Calculations on Bi1 Cs1 O2 (space group P21/c) with r2SCAN+rVV10 (remark: without LO-TO splitting) yield a highest phonon wavenumber at q = 0 (without LO–TO splitting) of 606 cm⁻¹.
Calculations on Br3 H2 N1 P1 (space group P-1) with r2SCAN+D4 (remark: without LO-TO splitting) yield a highest phonon wavenumber at q = 0 (without LO–TO splitting) of 3450 cm⁻¹.
With DFT-PBEsol, we obtain for Ca1 Lu2 O4 (space group Cmcm) (remark: without LO-TO splitting) a highest phonon wavenumber at q = 0 (without LO–TO splitting) of 612 cm⁻¹.
Calculations on Br6 Hg2 Ta1 (space group P-1) with r2SCAN+rVV10 (remark: without LO-TO splitting) yield a highest phonon wavenumber at q = 0 (without LO–TO splitting) of 237 cm⁻¹.